{"compound": "ZnPbP2", "space_group": "I-42d", "method": "HISS", "calculated electronic band gap [eV]": 0.99}
{"compound": "LiCsH₄N₂", "space_group": "Pm", "method": "HSE06 hybrid DFT", "calculated electronic band gap [eV]": 3.67}
{"compound": "Mg₇S₃SeTe₃", "space_group": "R3m", "method": "SG4", "calculated electronic band gap [eV]": 1.28}
{"compound": "ZnCd4SSe4", "space_group": "Imm2", "method": "rev-vdW-DF2+U", "calculated electronic band gap [eV]": 0.54}